Simulation summary

wurtzite AlN, (11-20) slab, 7.8 Å thick layer; HSE06@PBE; ionization energy 6.56 eV; vs experimental value: AlN (P63mc): ionisation energy = 9.5 eV (air-exposed epitaxial film, unchanged after sputter and anneal, synchrotron ARUPS)